Computed values

Crystal & System & Theory & Remark & Result \\
\hline
free-standing 1H-MoS₂ monolayer with one top-face S monovacancy and a single C atom on the sheet & at the maximum of the minimum-energy path through the sheet & HSE06-D3(BJ) on r2SCAN+rVV10 geometries & bonds of the sheet break open; new bonds form within the sheet & theoretical HOMO–LUMO gap at the Γ point in a periodic sheet of 80 atoms 1.06 eV \\
one B atom on unsupported pristine monolayer WSe₂ in the 1H phase & in its deepest potential well & r2SCAN+rVV10 & a lower site may be missing & theoretical HOMO–LUMO gap at the Γ point in a periodic sheet of 81 atoms 0.47 eV \\
one Ne atom on free-standing monolayer 1H-MoS₂ with two S vacancies, one in each face and as close as they can be & physically adsorbed & HSE06-D3(BJ) on r2SCAN+rVV10 geometries & - & theoretical HOMO–LUMO gap at the Γ point in a periodic sheet of 79 atoms 1.69 eV \\
one Se atom on unsupported pristine monolayer MoS₂ in the 1H phase & at the maximum of the minimum-energy path through the sheet & HSE06-D3(BJ) on r2SCAN+rVV10 geometries & bonds of the sheet break open; the guest pulls one of the sheet's atoms from its place & theoretical HOMO–LUMO gap at the Γ point in a periodic sheet of 81 atoms 1.21 eV \\
one N₂ molecule on free-standing monolayer h-BN with a pyrene-shaped 16-atom pore (four fused rings) whose 10 edge atoms are each terminated by one H & physisorption site on the upper side (defect sides inequivalent after relaxation) & HSE06-D3(BJ) on r2SCAN+rVV10 geometries & - & theoretical HOMO–LUMO gap at the Γ point in a periodic sheet of 122 atoms 5.10 eV \\
one Xe atom on free-standing monolayer h-BN with a triangular 16-atom hole (ten B and six N) whose 12 rim atoms are replaced by O & physisorption site on the upper side (defect sides inequivalent after relaxation) & HSE06-D3(BJ) on r2SCAN+rVV10 geometries & - & theoretical HOMO–LUMO gap at the Γ point in a periodic sheet of 112 atoms 6.05 eV \\
one O atom on free-standing monolayer h-BN with a 21.8° tilt grain boundary of pentagons and heptagons containing B–B bonds & relaxed defect has out-of-plane asymmetry, one face labeled upper, at the transition state for passing through it & HSE06-D3(BJ) on r2SCAN+rVV10 geometries & bonds of the sheet break open; the gap may be that of the cell's other boundary & theoretical HOMO–LUMO gap at the Γ point in a periodic sheet of 96 atoms 4.34 eV \\
one S atom on unsupported pristine monolayer WSe₂ in the 1H phase & in its as-landed position & HSE06-D3(BJ) on r2SCAN+rVV10 geometries & - & theoretical HOMO–LUMO gap at the Γ point in a periodic sheet of 81 atoms 1.99 eV \\